When Y (hcp, P63/mmc) is measured, the work function is 3.1 eV (polycrystal). Within PBE, the (0001) surface of hcp Y (P63/mmc) is found to have a workfunction of 3.3 eV.

Within r2SCAN, the (210) OsPtSi surface (Pnma) is found to have a workfunction of 5.0 eV.

Within r2SCAN, the (112) Y2Ru2Al surface (Immm) is found to have a workfunction of 3.7 eV.

the (001) HfGaSb surface (I4/mmm) was studied in r2SCAN, where its workfunction equals 4.9 eV.

the (001) CaScGa2 surface (Pmmn) was studied in PBE, where its workfunction equals 2.5 eV.

Within PBE, the (100) CsRh4Pb4 surface (I4/m) is found to have a workfunction of 3.0 eV.

Within PBE, the (103) CsCu2Se2 surface (I4/mmm) is found to have a workfunction of 4.0 eV.

the (010) BaSc4Ru2Sb surface (Cmcm) was studied in PBE, where its workfunction equals 1.9 eV.

the (102) CsCu4S3 surface (P4/mmm) was studied in PBE, where its workfunction equals 4.2 eV.

Within r2SCAN+rVV10, the (001) Ti4Sb2H surface (I4/mmm) is found to have a workfunction of 3.5 eV.

Within r2SCAN, the (11-23) LaPdGe surface (P6_3/mmc) is found to have a workfunction of 3.4 eV.

Within PBE, the (110) NaScPd2 surface (Fm-3m) is found to have a workfunction of 3.4 eV.

the (331) Ru2TiSi surface (Fm-3m) was studied in r2SCAN, where its workfunction equals 4.0 eV.

Within r2SCAN, the (110) surface of CaBeSi (I41md) is found to have a workfunction of 3.6 eV.

Within r2SCAN, the (0001) CsLaCu2Sb2 surface (P-3m1) is found to have a workfunction of 1.0 eV.

the (001) ZrVGe surface (I4/mmm) was studied in r2SCAN, where its workfunction equals 2.9 eV.